| compound | symmetry | functional | bulk modulus [GPa] | experimental value |
|---|---|---|---|---|
| iron selenide FeSe<sub>2</sub> | Pa-3 | PBEsol | 146 | FeSe2 (marcasite type (ferroselite), Pnnm): bulk modulus 114.1 GPa (single crystal, 298 K, third-order Birch-Murnaghan fit, pressure derivative fixed at 4.6, X-ray diffraction under pressure) |